First-principles data

[r2SCAN + T-matrix] 3C-SiC (space group F-43m), Ru on Si's site, neutral (remark: not checked against measurements): phonon frequency at the scattering resonance = 4.5 THz
[HSE06 (partly with r2SCAN force constants) + T-matrix] diamond (carbon), substitutional gold atom, neutral, 3 unpaired electrons (remark: not checked against measurements; leaves out scattering by the defect's spin or reorientation; from a small supercell, whose images affect the defect strongly): phonon frequency at the scattering resonance = 4.5 THz
[HSE06 (partly with r2SCAN force constants) + T-matrix] alpha-aluminium oxide (space group R-3c, No. 167), aluminum-site yttrium, neutral (remark: not checked against measurements): phonon frequency at the scattering resonance = 3.8 THz
[r2SCAN + T-matrix] aluminium nitride (AlN), aluminum-site iridium, charge +2 (remark: not checked against measurements; the defect's scattering is probably a little low; a weak resonance can come from the cell's size): phonon frequency at the scattering resonance = 2.3 THz